Calculated properties

| compound | symmetry | method | remark | CBM effective mass [m₀] |
|---|---|---|---|---|
| Tl3IBr2 | Immm | r²SCAN | doubtful | 0.33 |